Simulation summary

| formula | method | remark | net moment [μB/atom] |
|---|---|---|---|
| mcconnellite (copper(I) chromite) | revPBE+D3 | in its own antiferromagnetic order | 0.00 |
| cubic uranium(IV) oxide | B3LYP | in its own antiferromagnetic order | 0.00 |